DFT results

Task: estimate the RPBE on rescaled PBEsol geometries result for the O adatom on the (111) surface of cubic Cu (space group Fm-3m, No. 225) (unreconstructed, with the A step (close-packed, with a square microfacet), on the vicinal (557) surface with terraces 12.4 Å wide, one O per 7.6 Å of step) (remark: not checked against measurements).
Answer: terrace-to-step segregation energy (lowest-energy site on each, positive for enrichment at steps) 0.20 eV, change in step formation energy per unit length when O moves from a terrace site to a step site -25 meV/Å, log10 of the step-to-terrace site occupancy ratio (most stable site of each, dilute Boltzmann estimate at 25 °C) 3.3, log10 of the step-to-terrace site occupancy ratio (most stable site of each, dilute Boltzmann estimate at 200 °C) 2.1 and log10 of the step-to-terrace site occupancy ratio (most stable site of each, dilute Boltzmann estimate at 400 °C) 1.5